compound; symmetry; system; method; remark; result; experimental value
Cr3S4 (001); C2/m, no. 12; d_slab = 15.5 Å; PBEsol; not the ground state; surface formation energy 1.54 J/m^2; -
Mg3Zn2CdTe6; P31m; (10-10) surface, 6.7 Å film; PBEsol; -; IP 5.67 eV; -
rutile GeO2 (100); -; d_slab = 11.1 Å; PBE+D3; -; IP 8.35 eV; -
PtFe; -; (110) film, about 8 Å thick, with Ru for the outermost Fe; PBEsol; -; net magnetization 0.82 μB per atom; -
orthorhombic tridymite (SiO2); C2221; (110) surface, 13.0 Å film; PBEsol; -; surface formation energy 1.84 J/m^2; SiO2 (phase not stated): mean surface energy = 0.287 J/m²
AuAsTe2; P3m1, no. 156; -; PET-OMAD-S (machine-learned potential); doubtful: it relaxed to a cell whose proportions differ from the given one's by over 8%; V/N 28.9 Å³/atom; -
SnGe4SiN8; C2/m; -; PBE; -; "cell parameter a 10.24 Å; lattice constant b 5.899 Å; c lattice constant 5.954 Å"; -
ZnO; P4_2/mnm, no. 136; neutral V_O, biaxially strained by +3% in the (001) plane, supercell of 32 atoms, oxygen-rich; r2SCAN; -; formation enthalpy 4.23 eV; -
In3Al2As4Sb; Cm; (010) surface, 4.3 Å film; HSE06+D3(BJ); -; calculated direct gap Eg,dir 2.363 eV; -
IrSb3; Im-3, no. 204; neutral V_Sb, Sb-rich limit, 32-atom supercell; r2SCAN; -; formation enthalpy 3.87 eV; -
PtAuZn2Ge2; R3m, no. 160; Si_Ge (next to 1 Au, 3 Pt and 6 Zn), substituted fraction x = 1/8; PET-OMat-S (machine-learned potential); -; substitutional energy -0.02 eV; -
CrSiTe3; R-3, no. 148; ultrathin sheet, 1 ML; PBE+D3(BJ); -; cleaving energy 0.43 J/m^2; -